formula; space group; case; functional; remark; result; experiment
TaMoCN; No. 156; -; PBE; -; atomic volume 10.8 Å^3/atom; -
ordered Hf0.5ZrTi0.5N; No. 38; neutral Hf vacancy (VHf), 24 atoms per supercell; PBE; -; density of electronic states g(E) within roughly 0.4 eV on either side of the Fermi level 0.632 states/eV per atom; -
CoNi3B2; No. 42; -; PET-OMat-S (machine-learned potential); -; bulk modulus 256 GPa; -
Ti2NbCo4Al5; No. 6; -; PBEsol; -; formation enthalpy -0.33 eV per atom; -
Ta5As4; No. 87; neutral As vacancy (VAs), 27 atoms per supercell; PBE; -; density of electronic states g(E) within roughly 0.4 eV on either side of the Fermi level 0.394 states/eV per atom; -
(0001)-oriented C40 niobium disilicide surface; No. 181; 17.5 Å slab; PBEsol; -; "mean nearest-neighbor separation 2.566 Å; slab thickness d between the centres of the outermost atoms 15.39 Å; shortest interatomic distance d_min 2.538 Å"; -
NaAgSc2Te4; P4/mmm; -; PBE; -; density of electronic states g(E) within roughly 0.4 eV on either side of the Fermi level 0.316 states/eV per atom; -
ordered In0.5Ga0.5Sb0.5As0.5; No. 156; neutral As antisite on the Ga site (AsGa), 36 atoms per supercell; HSE06; -; "calculated HOMO-LUMO energy gap ΔE_HL 0.000 eV; net spin magnetic moment per cell 0.014 Bohr magnetons; highest spin moment of any atom 0.001 Bohr magnetons"; -
CSi2; No. 156; neutral C vacancy (VC) (site 2 of 2), 24 atoms per supercell; PBE; -; "avg. 1NN radial relaxation around the defect (+ outward, − inward) -0.099 Å; maximum atomic displacement in the host lattice 0.208 Å"; -
AlN (aluminium nitride); No. 216; neutral Al vacancy (VAl), 54 atoms per supercell; PBE0@PBE; -; "calculated widest gap in the density of states around E_F 1.843 eV; calculated HOMO-LUMO energy gap ΔE_HL 1.040 eV; net spin magnetic moment per cell 2.999 Bohr magnetons; highest spin moment of any atom 0.225 Bohr magnetons"; undoped AlN (zinc blende, F-43m): band gap 5.34 eV (indirect)
ordered MoS0.5Se1.5; No. 156; neutral S antisite on the Se site (SSe) (site 1 of 3), 24-atom supercell, referenced to the pure elements; PBEsol; doubtful: it includes the strain energy of another functional's geometry; ΔE_f -0.61 eV; -
(110)-oriented chalcopyrite CGSe surface; No. 122; 8.0 Å slab; r2SCAN+D3(BJ); -; ionization potential (IP) 5.27 eV; -